Computed values

HSE06 run on RbF2 [No. 139] finished: formation energy per atom = -1.8 eV atom⁻¹
r2SCAN+rVV10 run on zirconium titanate [No. 58] finished: formation energy per atom = -3.5 eV atom⁻¹; vs experiment: ZrTiO4 (Pbcn): formation enthalpy -2024.1 kJ/mol (298 K)
r2SCAN+rVV10 run on RbF3 [No. 166] finished: cell volume per atom = 16 Å3/atom
r²SCAN run on BaTi2SnO6 [No. 107] finished: modulus of elasticity in shear = 39 GPa, elastic modulus (E) = 98 GPa
r2SCAN+rVV10 run on CuPt3O6 [No. 65] finished: maximum local magnetic moment = 0.58 Bohr magnetons, magnetic polarization J = 0.09 T, magnitude of the spin polarization at the Fermi level = 46 %, lowest energy among non-FM spin configurations, referenced to FM = 9 meV per magnetic atom
r²SCAN run on Ba2Pt3Zn14 [R-3m] finished: density = 8.85 g/cm^3, formation energy ΔE_cp relative to the most competing phases = 54 meV per atom, energy of cohesion = 2.56 eV atom⁻¹, total DOS at the Fermi energy = 0.34 per eV per atom
PBE run on TlMnZrF7 [No. 63] finished: maximum local magnetic moment = 4.24 Bohr magnetons, magnetic polarization J = 0.00 T, lowest energy among non-FM spin configurations, referenced to FM = -1 meV per magnetic atom
r²SCAN run on KMnFeAs2 [I-4m2] finished: density = 4.37 g/cm^3, energy of cohesion = 3.41 eV atom⁻¹
r²SCAN run on SrYbGa4 [P6/mmm] finished: net spin moment = 0.0 μB per atom
PBE run on Zr2ZnGa6 [No. 47], no spin finished: density = 6.98 g/cm^3, energy of cohesion = 3.66 eV atom⁻¹, total DOS at the Fermi energy = 0.36 per eV per atom
PBEsol+DMFT at 600 K with a fixed double counting, paramagnetic run on Fe3Ir3Ga2 [No. 115], double counting: fixed, kelvin: 600 finished: paramagnetic DMFT band gap = 0.0 eV, largest long-lived local moment along one axis in paramagnetic DMFT = 2.7 Bohr magnetons, maximum root-mean-square z component of the instantaneous local moment in DMFT = 2.89 Bohr magnetons
HSE06 run on Li3TcO4 [No. 121] finished: computed minimum direct band gap = 3.05 eV
r²SCAN run on BaCd2Sb2 [No. 164] finished: density = 6.14 g/cm^3, formation energy ΔE_cp relative to the most competing phases = -64 meV per atom, energy of cohesion = 2.55 eV atom⁻¹
r2SCAN+U run on FeGe3O8 [No. 10] finished: net spin moment = 0.0 μB per atom
r²SCAN run on lithium tetrafluoroborate [No. 88] finished: electronic contribution to the dielectric constant from r2SCAN = 1.77
r2SCAN+rVV10 run on Mn2SeS [No. 166] finished: formation energy per atom = -1.0 eV atom⁻¹